Simulation summary

Formula; Symmetry; Case; Functional; Remark; Result
Ba4Fe3PbO12; Im-3m, No. 229; lanthanum dopant on a barium site, site fraction 1/8; r2SCAN meta-GGA; doubtful; spin polarisation near the Fermi level 74.94 %
(101)-oriented NdFe2Si2 surface; I4/mmm, No. 139; 3.7 Å thick; DFT (PBEsol); doubtful; spin polarisation near the Fermi level 44.39 %
PdNi7; Fm-3m, No. 225; gold dopant on a palladium site, site fraction 1/4; DFT (PBEsol); doubtful: the average over energy may be far from the value at the Fermi level itself, and can even change the other way; spin polarisation near the Fermi level -63.25 %
MgV2O4; I41/amd, No. 141; aluminum dopant on a vanadium site, site fraction 1/8; r2SCAN meta-GGA; -; "spin polarisation near the Fermi level 20.47 %; net spin moment of the cell 2 μB; largest spin moment on one atom 1.584 μB"
(010)-oriented MnCu2Zn6 surface; C2/m, No. 12; 3.8 Å thick; r2SCAN meta-GGA; "not the ground state; doubtful"; spin polarisation near the Fermi level -19.48 %
Ni3Sn-type Ni3In; -; tin dopant on an indium site, site fraction 1/6; DFT (PBEsol); doubtful: the average over energy may be far from the value at the Fermi level itself, and can even change the other way; spin polarisation near the Fermi level -11.94 %
Fe3O4; Cmcm; Os substituting for Fe (site 1 of 2), 1 in 18; r2SCAN meta-GGA; "not the ground state; doubtful"; "spin polarisation near the Fermi level -92.98 %; net spin moment of the cell 76 μB; largest spin moment on one atom 3.921 μB"
PtAu3; P-6m2; Co substituting for Pt, 1 in 9; r2SCAN meta-GGA; doubtful: the run may have ended in a false, metastable or unconverged electronic or spin state; "spin polarisation near the Fermi level -8.59 %; net spin moment of the cell 2.86 μB; largest spin moment on one atom 2.378 μB"